Simulation summary

CF2 adsorbed on bare α-Al2O3(0001), coverage 0.73 per nm², intact / RPA@PBEsol//r2SCAN+rVV10 (remark: not checked against measurements; at best metastable, as a reacted form is lower in r2SCAN+rVV10) / electronic adsorption energy ΔE_ads, exothermic negative: -0.93 eV
MoOBr₃(ads) on Si-terminated MoSi₂(112), tetragonal phase / r2SCAN+rVV10//rev-vdW-DF2 (remark: the same calculation in rev-vdW-DF2 missed its lab check; some starts fell apart, so it may be short-lived) / adsorbate binding energy (negative = attractive): -4.02 eV / ΔEf [Mo(s), HBr(g), H₂O(g), H₂(g) reference]: -4.78 eV
adsorbed CO on Ru(0001) / rev-vdW-DF2 (remark: this method missed its lab check) / adsorbate binding energy (negative = attractive): -2.03 eV / E_f [CH₄(g)/H₂O(g)/H₂(g) reference]: 0.72 eV
TiCl₄ on GaN(101̄0) with full OH coverage of the top Ga atoms and full H coverage of the top N atoms (one per atom), adsorbed as the whole molecule, 1.01 per square nanometre / RPBE-D3//r2SCAN+rVV10 (remark: not checked against measurements) / electronic adsorption energy ΔE_ads, exothermic negative: -1.45 eV
adsorbed SiCl₄ on amorphous SiO₂ at an OH coverage of 4.1 groups per nm², adsorbed as the whole molecule, 0.69 per square nanometre / CCSD(T)-corrected RPA+rSE//r2SCAN+rVV10 (remark: not checked against measurements; one small patch, and a learned potential made the glass; the surface is metastable, as it has a lower form) / electronic adsorption energy ΔE_ads, exothermic negative: -0.53 eV
HBr adsorbed on Mo(110) precovered with 6.2 I per nm², 1.12 nm² cell / optB88-vdW//rev-vdW-DF2 (remark: the same calculation in rev-vdW-DF2 missed its lab check on clean surfaces) / adsorbate binding energy (negative = attractive): -0.27 eV / ΔΔE_ads vs. clean surface (positive = weaker binding): 0.24 eV
BMe3 adsorbed on Si(100)-(2×1), with one OH and one H on each dimer, and every OH on the same side of the row, coverage 0.85 per nm², intact / HSE06-D3//r2SCAN+rVV10 (remark: not checked against measurements) / electronic adsorption energy ΔE_ads, exothermic negative: -0.53 eV
EtSH adsorbed on hydroxylated hexagonal La2O3(0001), with 10.0 OH per nm², coverage 0.83 per nm², intact / rev-vdW-DF2//r2SCAN+rVV10 (remark: not checked against measurements; one of several forms of this termination; the surface is metastable, as it has a lower form; at best metastable, as a reacted form is lower in r2SCAN+rVV10) / electronic adsorption energy ΔE_ads, exothermic negative: -0.52 eV
H₂ adsorbate on an unpassivated Si₀.₅Ge₀.₅(100) substrate, p(2×2) buckled-dimer reconstruction, adsorbed as the whole molecule, 0.82 per square nanometre / RPBE-D3//r2SCAN+rVV10 (remark: the same calculation in r2SCAN+rVV10 missed its lab check; one random arrangement of the alloy) / electronic adsorption energy ΔE_ads, exothermic negative: -0.08 eV
Al(CH₃CH(CH₂)CH₃)Cl₂ adsorbed on Al/Rh-terminated RhAl(110) / r2SCAN+rVV10//rev-vdW-DF2 (remark: the same calculation in rev-vdW-DF2 missed its lab check) / adsorbate binding energy (negative = attractive): -2.26 eV / ΔEf [Al(s), CH₄(g), HCl(g), H₂(g) reference]: -1.62 eV
NMe3 adsorbed on hydroxylated monoclinic ZrO2(-111), with 4.5 bridging OH per nm², coverage 0.75 per nm², intact / r2SCAN+rVV10 (remark: not checked against measurements) / electronic adsorption energy ΔE_ads, exothermic negative: -1.15 eV
Pt(MeCp)Me3 adsorbed on β-Si3N4(0001) with 6.0 NH2 and 6.0 NH per nm², adsorbed as the whole molecule, 0.67 per square nanometre / RPBE-D3//r2SCAN+rVV10 (remark: not checked against measurements) / electronic adsorption energy ΔE_ads, exothermic negative: -0.65 eV
BCl₃ on clean MgO(100), adsorbed as the whole molecule, 0.71 per square nanometre / HSE06-D3//r2SCAN+rVV10 (remark: not checked against measurements; a bond of the surface opens) / electronic adsorption energy ΔE_ads, exothermic negative: -2.57 eV
SF₄ on a free-standing MoS₂ monolayer, adsorbed as the whole molecule, 0.72 per square nanometre / RPBE-D3//r2SCAN+rVV10 (remark: not checked against measurements) / electronic adsorption energy ΔE_ads, exothermic negative: -0.24 eV
EtOH adsorbed on bare TiN(111), ending in Ti, adsorbed as the whole molecule, 1.08 per square nanometre / rev-vdW-DF2 (remark: the same calculation in r2SCAN+rVV10 missed its lab check; at best metastable, as a reacted form is lower in r2SCAN+rVV10) / electronic adsorption energy ΔE_ads, exothermic negative: -1.14 eV
adsorbed HI on the Si-terminated (011) facet of IrSi (axes chosen so that b < a < c) / r2SCAN+rVV10//rev-vdW-DF2 (remark: the same calculation in rev-vdW-DF2 missed its lab check; some starts fell apart, so it may be short-lived) / adsorbate binding energy (negative = attractive): -0.48 eV